Computed values

Task: estimate the DFT-PBE result for a free-standing 2D crystal of InSe.
Answer: ionization energy 5.94 eV

Task: estimate the DFT-PBEsol result for InAl$_{2}$P$_{2}$As (11$\bar{2}$0) (P3m1) (t$_{film}$ = 10.0 Å).
Answer: ionization energy 5.44 eV

Q: What does DFT-r2SCAN give for a free-standing 2D crystal of ScAgP$_{2}$S$_{6}$ (P$\bar{3}$1c) (2L)?
A: The ionization energy is 6.35 eV.

Q: What does DFT-PBEsol give for GaInO$_{3}$ (11$\bar{2}$0) (R3c) (t$_{film}$ = 5.3 Å)?
A: The ionization energy is 6.79 eV.